First-principles data

Cu solute at the Σ9 (221)[1-10] STGB in fcc Ir (substitutional solute on the Ir site, 4.51 atoms nm⁻²) was studied in PBEsol + Landauer transport (remark: the same calculation in r2SCAN missed its lab check on pure metals' clean boundaries; may not be converged), where its ΔγGB (specific resistance change from the clean GB) equals 0.108 fΩ m², its areal resistance equals 0.718 fΩ m², its average electron reflection coefficient equals 58.7 % and its Landauer–Büttiker conductance per unit area equals 0.8170 ×10¹⁵ S/m².
HF/H3PO4 attack on the Si–O bond of Si(NH2)2(OH)–OSiH3 (SiON cluster model) in water (1 M pre-complexed etchant, +3 explicit H2O, associative route) was studied in ωB97M-V/SMD//B3LYP-D4 (remark: this method missed its lab check; probably overstates the barrier, as another protonated group would leave first), where its activation free energy at 25 °C (largest rise from the reactants or any earlier minimum, on or off the pathway) equals 62.1 kJ/mol and its log10 of the pseudo-first-order Eyring rate constant per bond in s⁻¹ at 25 °C and 1 mol/L preassociated etchant equals 1.9.
Within HISS, F on O's site in HfSiO4 (I41/amd) (net spin 1 μB at charge 0 and 0 μB at charge -1) (remark: one charge is never the lowest (negative U)) is found to have a ΔQ (0/-1) of 2.51 amu^½ Å and a max. atomic displacement, 0/-1 of 0.19 Å.
Within HSE06 hybrid DFT, a Hf atom (bonded to 6 O at 2.06 to 2.30 Å and 1 Hf at 3.82 Å; 2.0 Å from the defect's centre; 2.2 Å into the amorphous HfO2 from the SiO2/HfO2 interface nearest the channel's upper face) at an O vacancy (charge 0; 1.1 Å into the amorphous HfO2 from the SiO2/HfO2 interface nearest the channel's upper face) in a stack of HfO2/SiO2 on Si(001) (remark: one small model of the interface) is found to have a ground-state IAO charge of Hf of 1.27 e.
attack of H2O2 on the oxidized tin nitride surface model Sn(OH)3-NHSn(OH)3 in water that cleaves Sn–N and leaves O–O intact (3 additional explicit waters, etchant concentration 1 mol/L, via initial coordination of the entering group to the metal) was studied in r²SCAN-D4/SMD//B3LYP-D4 (remark: this method missed its lab check; the change with temperature is unreliable; the metal has fewer neighbors than in many solids, so may react far more easily than its film; the metal may hold too few waters; ωB97M-V's barriers on metals are below measured ones; forms with a further bridge, which can be much lower, were left out), where its log10 of the pseudo-first-order Eyring rate constant per bond in s⁻¹ at 80 °C and 1 mol/L etchant equals 4.3.
Within rev-vdW-DF2, adsorbed HCOO on Mo(321) (cyclopentadienyl precoverage 2.4 nm⁻²) (supercell area of 1.67 nm²) (remark: the layer has a lower arrangement that the search missed) is found to have a shortest O-Mo distance (adsorbate O, surface Mo) of 2.15 Å, a shortest C-Mo distance (adsorbate C, surface Mo) of 2.27 Å, a longest O-C bond length in the adsorbate of 1.39 Å and an adsorbate C–H bond length of 1.10 Å.
Within PBEsol on HSE06 geometries, a Li substitutional on Ga neighboring a Ge substitutional on Ga in hexagonal GaN (charge 0, spin 1/2, about Cs symmetry, nucleus: Ga with 4 N at 1.93 to 1.95 Å, 1.94 Å from the atom with the most spin) is found to have a ⁶⁹Ga nuclear quadrupole coupling eQV_zz/h of 11.7 MHz and a net unpaired spin inside the atomic Voronoi polyhedron of 0.000 electrons.
Within DFT-LDA, polar orthorhombic (Pca21) HfO2 with Ga on 9.38% of the cation sites and V on 9.38% of the cation sites (cell and ions relaxed to zero stress, single Hf26Ga3V3O64 SQS cell) is found to have an average low-frequency dielectric constant at constant strain of 30.9, a static relative permittivity εr along the long axis a at constant strain of 27.3, a low-frequency dielectric constant along [010], clamped cell of 32.2 and an εc at fixed strain (static, polar axis) of 33.3.
Within PBEsol on HSE06 geometries, S on C's site next to Si on C's site in C (Fd-3m) (charge -1, spin 1/2, about Cs symmetry, nucleus: Si with 3 C at 1.72 to 1.73 Å and 1 S at 1.93 Å, part of the defect, 2.73 Å from the atom with the most spin) (remark: the isotropic part lacks core polarization) is found to have a ²⁹Si Fermi contact term of -36.8 MHz and a silicon-29 dipolar hyperfine coupling constant (A∥ − A_iso)/2 of -0.74 MHz.
the intermediate in the aqueous oxidation of the Si-H bond of Si(SiH3)2(OH)-H (a cluster model of silicon) by H2O2 (3 further explicit waters, etchant at 1 mol/L, multistep oxidation; at this point: adduct) was studied in ωB97M-V/SMD//B3LYP-D4, where its WBI of the Si–H bond to the leaving group equals 0.76, its intrinsic atomic orbital (IAO) charge on the Si center equals 0.75 e and its q_IAO(leaving H) equals -0.27 e.
A Zr atom (bonded to 6 O at 2.03 to 2.29 Å and 1 H at 2.15 Å; bonded to the added H; 1.1 Å into the orthorhombic Hf0.5Zr0.5O2 from the interface) at interstitial H (charge -1; 0.4 Å into the amorphous SiO2 from the interface) in a stack of layer of (100)-oriented o-Hf0.5Zr0.5O2 with an amorphous SiO2 underlayer was studied in PBEsol ΔSCF on HSE06 geometries (remark: atoms' shifts narrowly missed their lab check; one small model of the interface; the alloy is an ordered stand-in), where its Zr 3d core-level shift (CLS) referenced to the same atom in the defect-free cell equals -0.39 eV and its contribution of final-state screening to the zirconium 3d XPS shift compared with the same atom without the defect equals -0.06 eV.
A Pb substitutional on Al in normal spinel Al2MgO4 was studied in DD-RSH-CAM, where its distance between Pb and its nearest neighbor O in the -3 charge state equals 2.38 Å and its off-center displacement of Pb (charge state -3) equals 0.02 Å.
Within r2SCAN meta-GGA, an In atom (bonded to 5 O at 2.06 to 2.30 Å) in amorphous form of In2O3 (pristine, quenched model 5) (remark: such values missed their lab check, which had only other elements; a learned potential made the glass) is found to have a QCC C_Q for In-115 of 203 MHz and an EFG tensor asymmetry of 0.58.
The reaction Cl(surface) + 1/2 F2(g) → F(surface) + 1/2 Cl2(g) on Ge(100)-(2×1), with one Cl on each dimer atom, after replacing 0.8 Cl per nm² by F (1.28 nm² cell) was studied in RPBE//r²SCAN+rVV10 (remark: r2SCAN+rVV10 missed its lab check on metals), where its mean reaction energy between zero coverage and this coverage equals -1.52 eV.
the gas-phase reaction Ir(C5Me5)(chd) → Ir(C5Me5) + chd (chd: 1,3-cyclohexadiene) was studied in a collision-limit estimate on CCSD(T)//PBE0-D3(BJ) (remark: not checked against measurements), where its log10 of an upper bound on the high-pressure rate constant in s⁻¹ at 200 °C equals -29.6, its log10 of an upper bound on the high-pressure rate constant in s⁻¹ at 300 °C equals -20.8 and its log10 of an upper bound on the high-pressure rate constant in s⁻¹ at 400 °C equals -14.6.
The recoil ejection of HfBr from the surface of amorphous HfO2 (6.7 OH per nm²) after substitution of Br for OH at 0.8 per nm² (recoil group: whole HfBr, direction: outward normal, Hf-O bonds to surface: 6, depth of group's Hf below highest atom: 2.37 Å, cell: 1.19 nm², temperature: 0 K) was studied in r²SCAN+rVV10 on r²SCAN geometries (remark: not checked against measurements; a learned potential made the glass), where its ΔE for removal of neutral HfBr to infinity (all atoms frozen) equals 21.30 eV.
Within HSE06 hybrid DFT, a Ti substitutional on Zr neighboring a Ge substitutional on Zr in m-O2Zr (charge +1, spin 1/2, about C1 symmetry, nucleus: O with 1 Ge at 1.88 Å, 2 Zr at 2.26 to 2.77 Å and 1 Ti at 2.44 Å, 2.3 Å from the atom with the most spin) (remark: a lower, rearranged state exists) is found to have a local p-channel spin population (PAW-sphere projection) of 0.209 electrons.
An O atom (bonded to 1 In, 1 Ga and 1 Zn at 1.82 to 2.15 Å) in a-InGaZnO4 obtained at a quenching rate of 3 K ps⁻¹ (pristine, quenched model 6) was studied in HSE06 on r²SCAN geometries (remark: such values missed their lab check; a learned potential made the glass), where its ¹⁷O quadrupolar coupling constant C_Q equals 3.55 MHz.
An O atom (bonded to 3 In; 3.35 Å from the defect) at an O vacancy with one H 4.1 Å away (charge -1; as H on metal; the missing O was bonded to 3 In and 1 Ga; the metals nearest to the vacant site are In at 1.6 Å, In at 1.7 Å, In at 2.5 Å, In at 3.3 Å and In at 3.4 Å) in amorphous In-Ga-Zn oxide (In:Ga:Zn = 4:1:1) was studied in r2SCAN meta-GGA (remark: not checked against measurements; a learned potential made the glass; it may ionize in a larger cell; metals trap two of the electrons, and in HSE06 such forms are almost never as stable as charge +1; without the cell's charged background, about 0.2 eV higher per unit of positive charge; with the core hole its sign may differ), where its ΔEB(O 1s, initial state) with respect to the pristine-film O average equals -0.35 eV and its initial-state contribution to the O 1s binding energy shift, referenced to the same atom with no defect present equals -0.06 eV.
An O atom (bonded to 3 Ga at 1.85 to 1.89 Å) (the higher in coupling of 2 such) in amorphous InGaO_x (In/Ga = 1/5) (pristine, quenched model 4) was studied in HSE06 on r²SCAN geometries (remark: such values missed their lab check; a learned potential made the glass), where its ¹⁷O quadrupolar coupling constant C_Q equals 6.83 MHz.
Within ωB97X-D3(BJ), the gas-phase protolysis HfF3I + HI → HfF2I2 + HF is found to have an entropy of activation at 298 K and 1 bar (singlet pathway, from separated reactants) of -139.8 J/(mol K) and a ZPVE term in the enthalpy barrier for the singlet channel with respect to infinitely separated reactants of -0.3 kJ/mol.
A Si substitutional on Al neighboring a Cl substitutional on O in alpha-Al2O3 (R-3c) (charge +1, spin 1/2, about C1 symmetry, nucleus: O with 1 Si at 1.72 Å and 3 Al at 1.89 to 2.15 Å, 1.72 Å from the atom with the most spin) was studied in HSE06 hybrid DFT (remark: this charge is never the stable one; the sign means little, as η is near 1), where its ¹⁷O CQ equals -3.02 MHz and its asymmetry parameter of the electric-field-gradient (EFG) tensor equals 0.90.
N in an interstitial position in ordered ZnSe0.25S0.75 (P-43m) (alloy with ordered site occupancies) was studied in HSE06 hybrid DFT (remark: a lower state may be missing; this method missed its lab check), where its highest thermodynamically stable charge state equals 1 e and its lowest charge state that is stable equals -1 e.
Within rev-vdW-DF2, SiH3Cl adsorbed on Si-terminated IrSi(011) (axes b < a < c) precovered with 2.5 CH2CHCH2 per nm² (supercell area of 1.57 nm²) (remark: this method missed its lab check on clean surfaces) is found to have a binding energy to the surface (negative if bound) of -0.31 eV.